Relaxed structures from a DFT study of Hf on Si's site at the 30° Shockley partial in Si (Fd-3m)

They can include metastable forms and reference structures, such as a clean host or a free molecule. Learned potentials proposed many of the starting structures, and made any amorphous part.

The defect in the dipole's cell (HfSi575, charge -2), relaxed in r2SCAN:
576
Lattice="20.5541 -18.8822 0.9265 19.5229 18.8822 -0.7957 0 0 15.3992" pbc="T T T"
Si 11.991 9.025 -0.318
Si 27.569 9.815 -0.269
Si 16.497 5.886 -0.157
Si 25.382 6.666 -0.173
Si 25.362 9.016 -0.187
Si 14.226 9.819 -0.216
Si 14.244 12.191 -0.209
Si 16.552 3.53 -0.085
Si 23.227 3.526 -0.065
Si 23.171 5.879 -0.127
Si 18.722 6.667 -0.128
Si 18.702 9.024 -0.149
Si 20.927 9.805 -0.142
Si 20.936 12.162 -0.118
Si 23.157 12.947 -0.139
Si 16.489 12.961 -0.136
Si 16.542 15.322 -0.075
Si 23.193 15.303 -0.075
Si 21.019 2.739 -0.043
Si 18.788 16.108 -0.037
Si 12.387 -0.415 0.148
Si 18.923 -0.4 0.087
Si 14.558 0.387 0.077
Si 21.129 0.385 0.068
Si 16.849 -3.538 0.215
Si 19.058 -2.752 0.191
Si 12.43 -2.782 0.272
Si 25.749 -2.759 0.278
Si 28.085 -6.678 0.417
Si 10.291 -6.038 0.435
Si 10.29 -3.729 0.438
Si 30.322 -5.862 0.523
Si 30.321 -3.481 0.474
Si 8.051 -6.733 0.551
Si 5.878 -2.776 0.667
Si 32.584 -2.704 0.799
Si 5.959 -0.396 0.841
Si 3.796 0.406 0.925
Si 39.517 -0.404 1.031
Si 37.313 0.398 1.055
Si 32.783 -0.347 1.193
Si 4.07 2.76 1.156
Si 6.339 3.523 1.244
Si 6.382 5.887 1.323
Si 33.109 3.612 1.415
Si 33.132 5.95 1.474
Si 8.632 6.641 1.522
Si 28.68 6.758 1.642
Si 28.68 9.085 1.65
Si 10.878 9.829 1.586
Si 9.193 -0.626 1.718
Si 10.956 2.69 1.681
Si 30.898 2.892 1.683
Si 13.137 5.875 1.681
Si 26.496 5.902 1.749
Si 15.353 9.031 1.721
Si 24.251 9.798 1.747
Si 13.18 3.513 1.765
Si 26.538 3.547 1.806
Si 19.839 5.881 1.806
Si 15.366 6.668 1.752
Si 22.057 6.664 1.798
Si 22.034 9.016 1.781
Si 17.586 9.811 1.771
Si 24.252 12.147 1.769
Si 17.601 12.17 1.791
Si 19.832 12.953 1.814
Si 17.68 2.743 1.864
Si 24.34 2.745 1.867
Si 19.896 3.527 1.87
Si 19.883 15.31 1.879
Si 22.111 16.104 1.871
Si 15.605 -0.402 2.049
Si 22.248 -0.404 2.003
Si 28.805 -0.384 1.986
Si 11.254 0.364 2.045
Si 17.809 0.391 2.01
Si 24.441 0.391 1.98
Si 17.958 -16.12 2.076
Si 20.187 -15.325 2.066
Si 20.241 -12.968 2.146
Si 20.18 -3.54 2.127
Si 15.735 -2.754 2.139
Si 22.395 -2.757 2.137
Si 15.822 -12.158 2.197
Si 22.472 -12.185 2.168
Si 15.825 -9.809 2.23
Si 22.49 -9.825 2.203
Si 18.042 -9.029 2.196
Si 18.02 -6.676 2.188
Si 24.711 -6.686 2.236
Si 13.577 -5.904 2.248
Si 20.237 -5.894 2.182
Si 13.536 -3.552 2.2
Si 26.898 -3.536 2.239
Si 30.87 0.619 2.25
Si 24.723 -9.048 2.253
Si 26.941 -5.898 2.314
Si 9.174 -2.886 2.329
Si 29.121 -2.713 2.321
Si 29.203 -9.861 2.409
Si 11.388 -9.058 2.351
Si 11.38 -6.722 2.374
Si 31.449 -6.675 2.472
Si 6.942 -5.958 2.495
Si 6.963 -3.62 2.542
Si 33.694 -5.904 2.642
Si 33.735 -3.537 2.701
Si 7.259 0.36 2.696
Si 36.005 -2.772 2.791
Si 2.72 -0.409 2.835
Si 0.531 0.397 2.868
Si 36.278 -0.415 2.991
Si 34.109 0.389 3.042
Si 7.484 2.7 3.152
Si 34.197 2.765 3.284
Si 32.027 6.719 3.419
Si 9.755 3.427 3.539
Si 9.757 5.817 3.479
Si 11.993 9.021 3.535
Si 29.788 3.723 3.575
Si 29.785 6.033 3.555
Si 11.992 6.643 3.581
Si 14.231 9.808 3.637
Si 27.571 9.833 3.596
Si 14.253 12.175 3.649
Si 14.322 2.733 3.732
Si 27.649 2.77 3.73
Si 16.493 5.885 3.696
Si 23.173 5.886 3.726
Si 18.719 6.667 3.724
Si 25.382 6.68 3.678
Si 18.702 9.025 3.701
Si 25.362 9.03 3.666
Si 20.927 9.807 3.709
Si 20.94 12.165 3.731
Si 23.164 12.949 3.71
Si 16.494 12.951 3.72
Si 21.021 2.743 3.808
Si 16.547 3.527 3.77
Si 23.227 3.533 3.787
Si 16.55 15.31 3.787
Si 23.212 15.307 3.772
Si 18.791 16.103 3.819
Si 18.947 -0.397 3.934
Si 25.516 -0.401 3.935
Si 21.144 0.39 3.92
Si 27.688 0.401 3.882
Si 21.281 -16.119 3.98
Si 16.883 -15.316 4.027
Si 23.523 -15.326 4.014
Si 19.061 -2.751 4.042
Si 14.451 0.385 3.959
Si 16.919 -12.96 4.102
Si 23.581 -12.967 4.095
Si 19.14 -12.175 4.08
Si 19.15 -9.819 4.116
Si 21.374 -9.037 4.125
Si 21.356 -6.681 4.114
Si 16.909 -5.894 4.114
Si 23.581 -5.902 4.145
Si 16.854 -3.542 4.064
Si 23.526 -3.545 4.082
Si 12.424 -2.775 4.13
Si 25.744 -2.748 4.126
Si 12.237 -0.43 4.054
Si 25.824 -12.194 4.165
Si 12.51 -9.831 4.245
Si 25.849 -9.826 4.191
Si 14.717 -9.029 4.165
Si 14.698 -6.681 4.161
Si 28.088 -9.045 4.306
Si 28.093 -6.666 4.262
Si 10.246 -5.911 4.296
Si 10.231 -3.551 4.303
Si 30.34 -3.455 4.299
Si 8.042 -6.709 4.413
Si 30.33 -5.845 4.357
Si 5.917 -2.797 4.511
Si 32.63 -2.739 4.627
Si 6.131 -0.435 4.632
Si 3.921 0.387 4.732
Si 30.932 0.613 4.721
Si 32.997 -0.405 4.945
Si 39.522 -0.411 4.914
Si 37.343 0.396 4.953
Si 4.087 2.751 4.997
Si 6.351 3.514 5.077
Si 33.139 3.612 5.238
Si 6.391 5.882 5.163
Si 33.144 5.949 5.316
Si 30.938 2.864 5.396
Si 8.636 6.641 5.366
Si 10.877 9.839 5.432
Si 10.927 2.676 5.548
Si 13.128 5.864 5.535
Si 28.689 6.738 5.508
Si 28.685 9.07 5.507
Si 13.163 3.498 5.621
Si 26.535 3.554 5.648
Si 26.495 5.905 5.598
Si 15.36 6.662 5.606
Si 15.351 9.026 5.577
Si 22.032 9.018 5.633
Si 17.585 9.806 5.624
Si 24.249 9.797 5.602
Si 24.246 12.146 5.627
Si 17.605 12.166 5.646
Si 28.989 -0.353 5.725
Si 17.687 2.745 5.714
Si 24.34 2.747 5.718
Si 19.903 3.529 5.724
Si 19.841 5.883 5.658
Si 22.058 6.665 5.651
Si 19.836 12.952 5.665
Si 19.89 15.309 5.731
Si 22.12 16.105 5.716
Si 17.83 0.393 5.842
Si 24.435 0.393 5.85
Si 17.968 -16.118 5.929
Si 20.192 -15.319 5.92
Si 15.636 -0.403 5.86
Si 22.243 -0.403 5.868
Si 20.243 -12.962 5.997
Si 15.83 -12.155 6.042
Si 22.473 -12.176 6.02
Si 18.044 -9.027 6.046
Si 18.021 -6.675 6.041
Si 20.238 -5.893 6.033
Si 13.541 -3.557 6.049
Si 20.181 -3.539 5.979
Si 15.739 -2.756 5.982
Si 22.396 -2.756 5.989
Si 11.099 0.346 5.995
Si 15.828 -9.807 6.079
Si 22.494 -9.817 6.053
Si 24.728 -9.037 6.104
Si 24.722 -6.673 6.083
Si 13.581 -5.909 6.09
Si 26.922 -3.511 6.079
Si 11.389 -9.065 6.173
Si 11.383 -6.728 6.174
Si 26.955 -5.88 6.159
Si 29.158 -2.687 6.153
Si 29.205 -9.859 6.255
Si 31.445 -6.66 6.32
Si 9.145 -2.873 6.309
Si 6.933 -5.956 6.362
Si 6.943 -3.62 6.428
Si 33.697 -5.914 6.494
Si 33.745 -3.553 6.557
Si 36.007 -2.774 6.646
Si 2.778 -0.407 6.646
Si 7.093 0.39 6.649
Si 0.586 0.396 6.701
Si 36.239 -0.411 6.858
Si 34.063 0.411 6.892
Si 9.146 -0.62 6.963
Si 7.453 2.719 7.022
Si 34.189 2.771 7.129
Si 9.749 5.826 7.333
Si 32.034 6.719 7.262
Si 9.738 3.438 7.395
Si 29.844 3.578 7.388
Si 29.827 5.928 7.383
Si 11.986 6.648 7.43
Si 11.99 9.027 7.383
Si 27.569 9.818 7.444
Si 16.497 5.889 7.546
Si 25.385 6.668 7.533
Si 25.362 9.017 7.518
Si 14.229 9.814 7.491
Si 14.25 12.183 7.51
Si 14.334 2.733 7.578
Si 27.663 2.775 7.562
Si 16.552 3.533 7.618
Si 23.238 3.53 7.643
Si 23.173 5.882 7.578
Si 18.722 6.669 7.575
Si 18.701 9.026 7.555
Si 20.925 9.807 7.562
Si 20.933 12.164 7.587
Si 23.154 12.948 7.565
Si 16.494 12.955 7.572
Si 16.55 15.314 7.644
Si 23.191 15.304 7.629
Si 25.624 -0.393 7.742
Si 27.829 0.432 7.652
Si 21.028 2.741 7.662
Si 18.795 16.107 7.67
Si 21.292 -16.118 7.828
Si 12.384 -0.415 7.849
Si 18.927 -0.398 7.795
Si 14.556 0.387 7.78
Si 21.134 0.387 7.781
Si 16.882 -15.318 7.875
Si 23.533 -15.328 7.856
Si 23.587 -12.968 7.939
Si 19.14 -12.174 7.931
Si 16.85 -3.539 7.916
Si 23.541 -3.536 7.928
Si 19.058 -2.751 7.893
Si 16.92 -12.961 7.951
Si 25.83 -12.198 8.009
Si 19.153 -9.818 7.966
Si 25.852 -9.828 8.037
Si 14.713 -9.033 8.014
Si 21.378 -9.034 7.975
Si 14.69 -6.683 8.013
Si 21.363 -6.676 7.963
Si 16.901 -5.892 7.965
Si 23.59 -5.895 7.993
Si 12.429 -2.781 7.973
Si 25.765 -2.742 7.968
Si 12.498 -9.817 8.092
Si 28.094 -6.663 8.11
Si 10.289 -6.035 8.137
Si 10.288 -3.726 8.139
Si 28.09 -9.044 8.153
Si 30.328 -5.835 8.211
Si 30.335 -3.44 8.15
Si 8.05 -6.73 8.26
Si 5.875 -2.773 8.371
Si 32.628 -2.758 8.477
Si 5.952 -0.393 8.547
Si 3.787 0.406 8.633
Si 39.552 -0.407 8.75
Si 33.017 -0.435 8.791
Si 37.362 0.395 8.794
Si 4.067 2.76 8.859
Si 6.336 3.525 8.944
Si 6.381 5.889 9.022
Si 33.144 3.592 9.1
Si 33.144 5.935 9.158
Si 8.63 6.644 9.22
Si 30.949 2.827 9.302
Si 28.71 6.702 9.323
Si 28.695 9.046 9.343
Si 10.875 9.84 9.282
Si 9.189 -0.625 9.419
Si 31.022 0.511 9.378
Si 10.954 2.691 9.381
Si 13.135 5.877 9.38
Si 26.512 5.891 9.449
Si 15.351 9.033 9.43
Si 13.177 3.515 9.465
Si 26.576 3.537 9.506
Si 19.84 5.881 9.508
Si 15.365 6.67 9.455
Si 22.058 6.664 9.501
Si 22.034 9.016 9.483
Si 17.584 9.812 9.476
Si 24.251 9.797 9.45
Si 24.252 12.147 9.472
Si 17.598 12.172 9.502
Si 19.83 12.954 9.52
Si 28.891 -0.392 9.61
Si 17.682 2.743 9.564
Si 24.37 2.744 9.571
Si 19.899 3.527 9.572
Si 19.88 15.311 9.59
Si 22.108 16.105 9.577
Si 15.605 -0.403 9.75
Si 22.291 -0.402 9.7
Si 11.25 0.365 9.745
Si 17.809 0.391 9.713
Si 24.504 0.392 9.666
Si 17.967 -16.118 9.78
Si 20.193 -15.322 9.768
Si 20.246 -12.965 9.846
Si 20.189 -3.537 9.826
Si 15.734 -2.756 9.838
Si 22.408 -2.755 9.835
Si 15.83 -12.161 9.893
Si 22.475 -12.182 9.867
Si 15.828 -9.812 9.927
Si 22.494 -9.822 9.901
Si 18.044 -9.028 9.894
Si 18.024 -6.675 9.887
Si 24.718 -6.681 9.932
Si 13.576 -5.907 9.947
Si 20.242 -5.892 9.88
Si 13.535 -3.555 9.899
Si 26.915 -3.53 9.927
Si 11.391 -9.064 10.046
Si 24.727 -9.043 9.952
Si 26.951 -5.894 10.011
Si 9.172 -2.885 10.03
Si 29.145 -2.717 10.029
Si 29.202 -9.856 10.106
Si 11.379 -6.726 10.072
Si 31.444 -6.66 10.172
Si 6.941 -5.957 10.2
Si 6.962 -3.618 10.245
Si 33.689 -5.892 10.353
Si 33.722 -3.525 10.433
Si 7.257 0.362 10.396
Si 35.996 -2.763 10.497
Si 2.715 -0.408 10.552
Si 0.523 0.396 10.598
Si 36.261 -0.405 10.706
Si 34.074 0.368 10.782
Si 7.482 2.702 10.852
Si 34.196 2.75 10.987
Si 32.051 6.707 11.111
Si 9.754 3.43 11.238
Si 9.755 5.821 11.179
Si 29.819 5.983 11.248
Si 11.989 9.027 11.233
Si 29.862 3.658 11.291
Si 11.989 6.648 11.279
Si 14.225 9.82 11.343
Si 27.581 9.81 11.285
Si 14.32 2.733 11.43
Si 27.677 2.749 11.449
Si 16.492 5.884 11.396
Si 23.18 5.88 11.423
Si 18.718 6.666 11.424
Si 25.392 6.669 11.376
Si 18.701 9.024 11.403
Si 25.368 9.02 11.364
Si 20.926 9.807 11.41
Si 14.241 12.19 11.362
Si 20.94 12.165 11.433
Si 23.164 12.949 11.411
Si 16.483 12.963 11.426
Si 21.029 2.74 11.504
Si 16.545 3.526 11.468
Si 23.238 3.527 11.483
Si 16.531 15.324 11.497
Si 23.213 15.307 11.473
Si 18.776 16.107 11.525
Si 18.96 -0.399 11.628
Si 25.555 -0.435 11.637
Si 21.164 0.388 11.611
Si 27.735 0.365 11.607
Si 21.276 -16.119 11.687
Si 16.876 -15.316 11.728
Si 23.519 -15.327 11.717
Si 19.065 -2.752 11.739
Si 14.448 0.384 11.657
Si 16.921 -12.959 11.803
Si 23.579 -12.968 11.796
Si 19.141 -12.175 11.779
Si 19.152 -9.817 11.815
Si 21.376 -9.037 11.823
Si 21.359 -6.68 11.813
Si 16.91 -5.895 11.812
Si 23.586 -5.905 11.844
Si 16.857 -3.543 11.762
Si 23.535 -3.547 11.78
Si 12.423 -2.777 11.829
Si 25.767 -2.78 11.833
Si 12.236 -0.432 11.752
Si 25.821 -12.195 11.865
Si 12.509 -9.84 11.938
Si 25.846 -9.829 11.89
Si 14.718 -9.034 11.863
Si 14.698 -6.684 11.859
Hf 30.309 0.951 11.855
Si 28.085 -9.048 12.006
Si 28.087 -6.672 11.963
Si 10.248 -5.915 11.993
Si 10.231 -3.554 12.002
Si 30.332 -3.461 12.021
Si 8.047 -6.726 12.107
Si 30.319 -5.845 12.061
Si 5.918 -2.795 12.212
Si 32.58 -2.645 12.317
Si 6.133 -0.433 12.335
Si 3.925 0.388 12.438
Si 32.64 -0.253 12.542
Si 39.476 -0.407 12.638
Si 37.278 0.394 12.69
Si 4.086 2.752 12.698
Si 6.35 3.514 12.778
Si 33.166 3.665 12.94
Si 6.39 5.882 12.864
Si 33.168 5.985 13.021
Si 8.635 6.642 13.067
Si 10.875 9.84 13.133
Si 10.928 2.676 13.246
Si 13.126 5.866 13.233
Si 28.702 6.701 13.206
Si 28.693 9.044 13.195
Si 31.004 2.948 13.286
Si 13.163 3.499 13.318
Si 26.502 5.889 13.297
Si 15.359 6.662 13.304
Si 22.059 6.662 13.345
Si 15.349 9.026 13.275
Si 22.035 9.014 13.33
Si 17.583 9.808 13.323
Si 24.251 9.794 13.297
Si 24.249 12.143 13.324
Si 17.602 12.168 13.343
Si 17.686 2.743 13.409
Si 24.348 2.74 13.416
Si 19.902 3.526 13.417
Si 26.549 3.534 13.363
Si 19.842 5.88 13.354
Si 19.834 12.953 13.364
Si 19.887 15.311 13.428
Si 22.118 16.105 13.415
Si 17.832 0.391 13.532
Si 17.947 -16.12 13.637
Si 20.177 -15.324 13.624
Si 15.637 -0.404 13.554
Si 22.26 -0.406 13.558
Si 24.46 0.388 13.551
Si 20.235 -12.967 13.699
Si 22.465 -12.183 13.721
Si 15.847 -12.13 13.743
Si 18.052 -9.017 13.746
Si 18.026 -6.667 13.74
Si 20.242 -5.89 13.732
Si 13.542 -3.559 13.747
Si 20.185 -3.537 13.677
Si 15.739 -2.757 13.679
Si 22.402 -2.758 13.687
Si 29.074 -0.412 13.671
Si 11.101 0.346 13.693
Si 15.838 -9.79 13.78
Si 22.486 -9.826 13.753
Si 24.719 -9.051 13.804
Si 24.71 -6.692 13.786
Si 13.581 -5.912 13.788
Si 26.906 -3.553 13.798
Si 11.391 -9.073 13.87
Si 11.383 -6.735 13.872
Si 26.94 -5.91 13.865
Si 29.131 -2.751 13.896
Si 29.203 -9.859 13.955
Si 31.437 -6.662 14.02
Si 9.148 -2.875 14.007
Si 6.936 -5.961 14.053
Si 6.946 -3.624 14.123
Si 33.672 -5.868 14.194
Si 33.696 -3.488 14.249
Si 35.964 -2.748 14.347
Si 2.773 -0.408 14.346
Si 7.1 0.39 14.347
Si 0.577 0.395 14.4
Si 36.055 -0.376 14.565
Si 33.807 0.429 14.572
Si 9.151 -0.622 14.662
Si 7.456 2.72 14.722
Si 34.145 2.772 14.845
Si 9.75 5.826 15.032
Si 32.029 6.725 14.969
Si 9.74 3.439 15.095
Si 29.808 5.967 15.132
Si 11.988 6.647 15.13
Si 29.81 3.635 15.163
Si 14.334 2.732 15.275
Si 27.652 2.755 15.287
Si 27.76 0.398 15.413
Si 21.287 -16.12 15.527
Si 25.574 -0.41 15.485
Si 16.851 -15.324 15.583
Si 23.529 -15.33 15.557
Si 23.583 -12.971 15.639
Si 19.131 -12.18 15.634
Si 23.528 -3.547 15.632
Si 16.908 -12.964 15.655
Si 25.827 -12.203 15.71
Si 19.148 -9.821 15.667
Si 25.847 -9.835 15.738
Si 14.713 -9.029 15.716
Si 21.372 -9.04 15.676
Si 14.69 -6.681 15.713
Si 21.357 -6.682 15.664
Si 16.902 -5.891 15.665
Si 23.582 -5.904 15.695
Si 12.497 -9.813 15.796
Si 28.086 -9.054 15.857
